rhombohedral yttrium cobaltite (YCoO3) (R-3c), (11-20) surface, 10.7 Å thick layer by DFT-LDA => EA 5.49 eV